First-principles data

## GdCuSi [P63/mmc]
PBE results
magnetic moment: 2.36 μB/atom
experiment: GdCuSi (AlB2 type, P6/mmm): saturation moment per atom 2.3 μB